Simulation summary

amorphous SiO2 with 4.1 OH per nm², etch step (*O)3Si(OH) + HF(g) → (*O)3SiF + H2O(g) (HF replacing OH, with a neighbouring group of the surface as the proton's relay), at a site where one Si atom starts bonded to O at 1.60, O at 1.63, O at 1.64, O at 1.64 Å, 1.45 nm² cell by r2SCAN+rVV10 (remark: one patch of a glass that a learned potential made; one site of one small amorphous model; the surface is metastable, as it has a lower form) → Bader atomic charge of the reacting silicon atom in the transition-state structure 3.35 e, Bader atomic charge of the reacting fluorine atom in the transition-state structure -0.83 e